β-sodium gallate by r2SCAN+rVV10 -> lattice thermal conductivity κ$_a$ at 300 K from r2SCAN BTE calculations 7.85 W/mK, b-axis κ$_l$ at T = 300 K obtained by solving the BTE with the r²SCAN functional 10.89 W/mK, r2SCAN BTE lattice thermal conductivity along c at 300 K 9.61 W/mK, r2SCAN BTE mean free path Λ$_{50}$ at 50% thermal conductivity accumulation at 300 K 46.6 nm, direction-averaged phonon thermal conductivity of the isotopically pure crystal at 300 K from the Boltzmann transport equation with r2SCAN 9.51 W/mK, τ$_{4ph}$⁻¹/τ$_{tot}$⁻¹ for heat-carrying modes (r2SCAN-BTE, T = 300 K) 8.5 %
monoclinic RhSbAs [P2$_1$/c] by r²SCAN -> lattice thermal conductivity κ$_a$ at 300 K from r2SCAN BTE calculations 20.11 W/mK, b-axis κ$_l$ at T = 300 K obtained by solving the BTE with the r²SCAN functional 21.64 W/mK, r2SCAN BTE lattice thermal conductivity along c at 300 K 21.41 W/mK, r2SCAN BTE mean free path Λ$_{50}$ at 50% thermal conductivity accumulation at 300 K 87.1 nm, direction-averaged phonon thermal conductivity of the isotopically pure crystal at 300 K from the Boltzmann transport equation with r2SCAN 20.81 W/mK, τ$_{4ph}$⁻¹/τ$_{tot}$⁻¹ for heat-carrying modes (r2SCAN-BTE, T = 300 K) 3.9 %
cubic double perovskite Ba$_2$ScTaO$_6$ by r²SCAN -> lattice thermal conductivity κ$_a$ at 300 K from r2SCAN BTE calculations 7.53 W/mK, b-axis κ$_l$ at T = 300 K obtained by solving the BTE with the r²SCAN functional 7.53 W/mK, r2SCAN BTE lattice thermal conductivity along c at 300 K 7.53 W/mK, r2SCAN BTE mean free path Λ$_{50}$ at 50% thermal conductivity accumulation at 300 K 22.7 nm, direction-averaged phonon thermal conductivity of the isotopically pure crystal at 300 K from the Boltzmann transport equation with r2SCAN 7.56 W/mK, τ$_{4ph}$⁻¹/τ$_{tot}$⁻¹ for heat-carrying modes (r2SCAN-BTE, T = 300 K) 8.1 %
AgMgGaTe3 [Cm] by r²SCAN -> lattice thermal conductivity κ$_a$ at 300 K from r2SCAN BTE calculations 1.96 W/mK, b-axis κ$_l$ at T = 300 K obtained by solving the BTE with the r²SCAN functional 2.74 W/mK, r2SCAN BTE lattice thermal conductivity along c at 300 K 1.97 W/mK, r2SCAN BTE mean free path Λ$_{50}$ at 50% thermal conductivity accumulation at 300 K 87.4 nm, direction-averaged phonon thermal conductivity of the isotopically pure crystal at 300 K from the Boltzmann transport equation with r2SCAN 2.24 W/mK, τ$_{4ph}$⁻¹/τ$_{tot}$⁻¹ for heat-carrying modes (r2SCAN-BTE, T = 300 K) 24.0 %
chalcopyrite MgSiP2 [I-42d] by r2SCAN+rVV10 -> lattice thermal conductivity κ$_a$ at 300 K from r2SCAN BTE calculations 25.86 W/mK, b-axis κ$_l$ at T = 300 K obtained by solving the BTE with the r²SCAN functional 25.86 W/mK, r2SCAN BTE lattice thermal conductivity along c at 300 K 24.68 W/mK, r2SCAN BTE mean free path Λ$_{50}$ at 50% thermal conductivity accumulation at 300 K 182.8 nm, direction-averaged phonon thermal conductivity of the isotopically pure crystal at 300 K from the Boltzmann transport equation with r2SCAN 26.05 W/mK, τ$_{4ph}$⁻¹/τ$_{tot}$⁻¹ for heat-carrying modes (r2SCAN-BTE, T = 300 K) 6.8 %
Ag2CdSnTe4 [I-42m] by r2SCAN+rVV10 -> lattice thermal conductivity κ$_a$ at 300 K from r2SCAN BTE calculations 1.00 W/mK, b-axis κ$_l$ at T = 300 K obtained by solving the BTE with the r²SCAN functional 1.00 W/mK, r2SCAN BTE lattice thermal conductivity along c at 300 K 0.83 W/mK, r2SCAN BTE mean free path Λ$_{50}$ at 50% thermal conductivity accumulation at 300 K 18.2 nm, direction-averaged phonon thermal conductivity of the isotopically pure crystal at 300 K from the Boltzmann transport equation with r2SCAN 0.95 W/mK, τ$_{4ph}$⁻¹/τ$_{tot}$⁻¹ for heat-carrying modes (r2SCAN-BTE, T = 300 K) 36.0 %
trigonal La$_2$TeS$_2$ [P$\bar{3}$m1] by r²SCAN -> lattice thermal conductivity κ$_a$ at 300 K from r2SCAN BTE calculations 4.07 W/mK, b-axis κ$_l$ at T = 300 K obtained by solving the BTE with the r²SCAN functional 4.07 W/mK, r2SCAN BTE lattice thermal conductivity along c at 300 K 4.46 W/mK, r2SCAN BTE mean free path Λ$_{50}$ at 50% thermal conductivity accumulation at 300 K 29.7 nm, direction-averaged phonon thermal conductivity of the isotopically pure crystal at 300 K from the Boltzmann transport equation with r2SCAN 4.25 W/mK, τ$_{4ph}$⁻¹/τ$_{tot}$⁻¹ for heat-carrying modes (r2SCAN-BTE, T = 300 K) 9.3 %
tetragonal Ga$_2$SiTe [I$\bar{4}$2d] by r2SCAN+rVV10 -> lattice thermal conductivity κ$_a$ at 300 K from r2SCAN BTE calculations 12.75 W/mK, b-axis κ$_l$ at T = 300 K obtained by solving the BTE with the r²SCAN functional 12.75 W/mK, r2SCAN BTE lattice thermal conductivity along c at 300 K 11.10 W/mK, r2SCAN BTE mean free path Λ$_{50}$ at 50% thermal conductivity accumulation at 300 K 165.3 nm, direction-averaged phonon thermal conductivity of the isotopically pure crystal at 300 K from the Boltzmann transport equation with r2SCAN 12.60 W/mK, τ$_{4ph}$⁻¹/τ$_{tot}$⁻¹ for heat-carrying modes (r2SCAN-BTE, T = 300 K) 10.2 %
rhombohedral Tm$_3$CrO$_6$ [R$\bar{3}$] by r²SCAN (remark: without scattering by spins) -> lattice thermal conductivity κ$_a$ at 300 K from r2SCAN BTE calculations 15.22 W/mK, b-axis κ$_l$ at T = 300 K obtained by solving the BTE with the r²SCAN functional 15.22 W/mK, r2SCAN BTE lattice thermal conductivity along c at 300 K 12.61 W/mK, direction-averaged phonon thermal conductivity of the isotopically pure crystal at 300 K from the Boltzmann transport equation with r2SCAN 14.35 W/mK, r2SCAN-BTE phonon thermal conductivity at 300 K, maximised over all directions 15.22 W/mK
orthorhombic Y$_3$GaS$_6$ [Cmc2$_1$] by r²SCAN -> lattice thermal conductivity κ$_a$ at 300 K from r2SCAN BTE calculations 3.73 W/mK, b-axis κ$_l$ at T = 300 K obtained by solving the BTE with the r²SCAN functional 2.72 W/mK, r2SCAN BTE lattice thermal conductivity along c at 300 K 4.03 W/mK, r2SCAN BTE mean free path Λ$_{50}$ at 50% thermal conductivity accumulation at 300 K 52.2 nm, direction-averaged phonon thermal conductivity of the isotopically pure crystal at 300 K from the Boltzmann transport equation with r2SCAN 3.50 W/mK, τ$_{4ph}$⁻¹/τ$_{tot}$⁻¹ for heat-carrying modes (r2SCAN-BTE, T = 300 K) 4.0 %
La3Ga5HfO14 [P321] by r²SCAN -> lattice thermal conductivity κ$_a$ at 300 K from r2SCAN BTE calculations 1.22 W/mK, b-axis κ$_l$ at T = 300 K obtained by solving the BTE with the r²SCAN functional 1.22 W/mK, r2SCAN BTE lattice thermal conductivity along c at 300 K 1.72 W/mK, r2SCAN BTE mean free path Λ$_{50}$ at 50% thermal conductivity accumulation at 300 K 7.1 nm, direction-averaged phonon thermal conductivity of the isotopically pure crystal at 300 K from the Boltzmann transport equation with r2SCAN 1.40 W/mK, τ$_{4ph}$⁻¹/τ$_{tot}$⁻¹ for heat-carrying modes (r2SCAN-BTE, T = 300 K) 17.5 %
orthorhombic CdVO$_3$Cl [Pnma] by r²SCAN -> lattice thermal conductivity κ$_a$ at 300 K from r2SCAN BTE calculations 0.81 W/mK, b-axis κ$_l$ at T = 300 K obtained by solving the BTE with the r²SCAN functional 3.49 W/mK, r2SCAN BTE lattice thermal conductivity along c at 300 K 1.37 W/mK, r2SCAN BTE mean free path Λ$_{50}$ at 50% thermal conductivity accumulation at 300 K 3.6 nm, direction-averaged phonon thermal conductivity of the isotopically pure crystal at 300 K from the Boltzmann transport equation with r2SCAN 1.90 W/mK, τ$_{4ph}$⁻¹/τ$_{tot}$⁻¹ for heat-carrying modes (r2SCAN-BTE, T = 300 K) 18.0 %
MgGeAs2 [I-42d] by r²SCAN -> lattice thermal conductivity κ$_a$ at 300 K from r2SCAN BTE calculations 15.24 W/mK, b-axis κ$_l$ at T = 300 K obtained by solving the BTE with the r²SCAN functional 15.24 W/mK, r2SCAN BTE lattice thermal conductivity along c at 300 K 17.08 W/mK, r2SCAN BTE mean free path Λ$_{50}$ at 50% thermal conductivity accumulation at 300 K 169.4 nm, direction-averaged phonon thermal conductivity of the isotopically pure crystal at 300 K from the Boltzmann transport equation with r2SCAN 16.21 W/mK, τ$_{4ph}$⁻¹/τ$_{tot}$⁻¹ for heat-carrying modes (r2SCAN-BTE, T = 300 K) 9.6 %
monoclinic Mg$_2$CdS$_3$ [Cc] by r2SCAN+rVV10 -> lattice thermal conductivity κ$_a$ at 300 K from r2SCAN BTE calculations 7.81 W/mK, b-axis κ$_l$ at T = 300 K obtained by solving the BTE with the r²SCAN functional 6.67 W/mK, r2SCAN BTE lattice thermal conductivity along c at 300 K 8.16 W/mK, r2SCAN BTE mean free path Λ$_{50}$ at 50% thermal conductivity accumulation at 300 K 160.0 nm, direction-averaged phonon thermal conductivity of the isotopically pure crystal at 300 K from the Boltzmann transport equation with r2SCAN 7.61 W/mK, τ$_{4ph}$⁻¹/τ$_{tot}$⁻¹ for heat-carrying modes (r2SCAN-BTE, T = 300 K) 11.8 %
Ca4TeSe3 [R3m] by r2SCAN+rVV10 -> lattice thermal conductivity κ$_a$ at 300 K from r2SCAN BTE calculations 2.85 W/mK, b-axis κ$_l$ at T = 300 K obtained by solving the BTE with the r²SCAN functional 2.85 W/mK, r2SCAN BTE lattice thermal conductivity along c at 300 K 1.23 W/mK, r2SCAN BTE mean free path Λ$_{50}$ at 50% thermal conductivity accumulation at 300 K 10.9 nm, direction-averaged phonon thermal conductivity of the isotopically pure crystal at 300 K from the Boltzmann transport equation with r2SCAN 2.34 W/mK, τ$_{4ph}$⁻¹/τ$_{tot}$⁻¹ for heat-carrying modes (r2SCAN-BTE, T = 300 K) 12.4 %
orthorhombic La$_2$InTe [Cmcm] by r²SCAN (remark: without scattering by electrons; metallic, and in good metals electrons carry most of the heat; the lattice part leaves out scattering by electrons, so may be too high) -> lattice thermal conductivity κ$_a$ at 300 K from r2SCAN BTE calculations 8.27 W/mK, b-axis κ$_l$ at T = 300 K obtained by solving the BTE with the r²SCAN functional 2.85 W/mK, r2SCAN BTE lattice thermal conductivity along c at 300 K 8.40 W/mK, direction-averaged phonon thermal conductivity of the isotopically pure crystal at 300 K from the Boltzmann transport equation with r2SCAN 6.56 W/mK, r2SCAN-BTE phonon thermal conductivity at 300 K, maximised over all directions 8.40 W/mK
monoclinic BaAs$_2$O$_6$ [C2/c] by r²SCAN -> lattice thermal conductivity κ$_a$ at 300 K from r2SCAN BTE calculations 3.81 W/mK, b-axis κ$_l$ at T = 300 K obtained by solving the BTE with the r²SCAN functional 3.05 W/mK, r2SCAN BTE lattice thermal conductivity along c at 300 K 6.04 W/mK, r2SCAN BTE mean free path Λ$_{50}$ at 50% thermal conductivity accumulation at 300 K 20.2 nm, direction-averaged phonon thermal conductivity of the isotopically pure crystal at 300 K from the Boltzmann transport equation with r2SCAN 3.98 W/mK, τ$_{4ph}$⁻¹/τ$_{tot}$⁻¹ for heat-carrying modes (r2SCAN-BTE, T = 300 K) 7.4 %
rhombohedral Y$_6$MoO$_{12}$ [R$\bar{3}$] by r²SCAN -> lattice thermal conductivity κ$_a$ at 300 K from r2SCAN BTE calculations 3.25 W/mK, b-axis κ$_l$ at T = 300 K obtained by solving the BTE with the r²SCAN functional 3.25 W/mK, r2SCAN BTE lattice thermal conductivity along c at 300 K 4.33 W/mK, r2SCAN BTE mean free path Λ$_{50}$ at 50% thermal conductivity accumulation at 300 K 31.0 nm, direction-averaged phonon thermal conductivity of the isotopically pure crystal at 300 K from the Boltzmann transport equation with r2SCAN 3.61 W/mK, τ$_{4ph}$⁻¹/τ$_{tot}$⁻¹ for heat-carrying modes (r2SCAN-BTE, T = 300 K) 11.1 %
stannite CZGS by r2SCAN+rVV10 -> lattice thermal conductivity κ$_a$ at 300 K from r2SCAN BTE calculations 10.74 W/mK, b-axis κ$_l$ at T = 300 K obtained by solving the BTE with the r²SCAN functional 10.74 W/mK, r2SCAN BTE lattice thermal conductivity along c at 300 K 9.29 W/mK, r2SCAN BTE mean free path Λ$_{50}$ at 50% thermal conductivity accumulation at 300 K 166.0 nm, direction-averaged phonon thermal conductivity of the isotopically pure crystal at 300 K from the Boltzmann transport equation with r2SCAN 10.40 W/mK, τ$_{4ph}$⁻¹/τ$_{tot}$⁻¹ for heat-carrying modes (r2SCAN-BTE, T = 300 K) 15.4 %
monoclinic Mg$_3$SeS$_2$ [Cc] by r2SCAN+rVV10 -> lattice thermal conductivity κ$_a$ at 300 K from r2SCAN BTE calculations 13.63 W/mK, b-axis κ$_l$ at T = 300 K obtained by solving the BTE with the r²SCAN functional 11.58 W/mK, r2SCAN BTE lattice thermal conductivity along c at 300 K 13.60 W/mK, r2SCAN BTE mean free path Λ$_{50}$ at 50% thermal conductivity accumulation at 300 K 98.7 nm, direction-averaged phonon thermal conductivity of the isotopically pure crystal at 300 K from the Boltzmann transport equation with r2SCAN 13.40 W/mK, τ$_{4ph}$⁻¹/τ$_{tot}$⁻¹ for heat-carrying modes (r2SCAN-BTE, T = 300 K) 9.0 %
cubic Mn$_5$PdS$_8$ [F$\bar{4}$3m] by r²SCAN (remark: without scattering by electrons or spins; metallic, and in good metals electrons carry most of the heat; the lattice part leaves out scattering by electrons, so may be too high) -> lattice thermal conductivity κ$_a$ at 300 K from r2SCAN BTE calculations 4.35 W/mK, b-axis κ$_l$ at T = 300 K obtained by solving the BTE with the r²SCAN functional 4.35 W/mK, r2SCAN BTE lattice thermal conductivity along c at 300 K 4.35 W/mK, direction-averaged phonon thermal conductivity of the isotopically pure crystal at 300 K from the Boltzmann transport equation with r2SCAN 4.37 W/mK, r2SCAN-BTE phonon thermal conductivity at 300 K, maximised over all directions 4.35 W/mK
orthorhombic BaAu$_2$GeSe$_4$ [I222] by r2SCAN+rVV10 -> lattice thermal conductivity κ$_a$ at 300 K from r2SCAN BTE calculations 1.45 W/mK, b-axis κ$_l$ at T = 300 K obtained by solving the BTE with the r²SCAN functional 0.47 W/mK, r2SCAN BTE lattice thermal conductivity along c at 300 K 1.02 W/mK, r2SCAN BTE mean free path Λ$_{50}$ at 50% thermal conductivity accumulation at 300 K 9.8 nm, direction-averaged phonon thermal conductivity of the isotopically pure crystal at 300 K from the Boltzmann transport equation with r2SCAN 0.99 W/mK, τ$_{4ph}$⁻¹/τ$_{tot}$⁻¹ for heat-carrying modes (r2SCAN-BTE, T = 300 K) 14.7 %
orthorhombic arsenic dioxide [Pnma] by r2SCAN+rVV10 -> lattice thermal conductivity κ$_a$ at 300 K from r2SCAN BTE calculations 1.88 W/mK, b-axis κ$_l$ at T = 300 K obtained by solving the BTE with the r²SCAN functional 4.14 W/mK, r2SCAN BTE lattice thermal conductivity along c at 300 K 2.01 W/mK, r2SCAN BTE mean free path Λ$_{50}$ at 50% thermal conductivity accumulation at 300 K 10.2 nm, direction-averaged phonon thermal conductivity of the isotopically pure crystal at 300 K from the Boltzmann transport equation with r2SCAN 2.69 W/mK, τ$_{4ph}$⁻¹/τ$_{tot}$⁻¹ for heat-carrying modes (r2SCAN-BTE, T = 300 K) 15.8 %
cubic ordered Ba$_{0.25}$Sr$_{0.75}$O [Pm$\bar{3}$m] by r²SCAN -> lattice thermal conductivity κ$_a$ at 300 K from r2SCAN BTE calculations 4.01 W/mK, b-axis κ$_l$ at T = 300 K obtained by solving the BTE with the r²SCAN functional 4.01 W/mK, r2SCAN BTE lattice thermal conductivity along c at 300 K 4.01 W/mK, r2SCAN BTE mean free path Λ$_{50}$ at 50% thermal conductivity accumulation at 300 K 22.6 nm, direction-averaged phonon thermal conductivity of the isotopically pure crystal at 300 K from the Boltzmann transport equation with r2SCAN 4.01 W/mK, τ$_{4ph}$⁻¹/τ$_{tot}$⁻¹ for heat-carrying modes (r2SCAN-BTE, T = 300 K) 16.2 %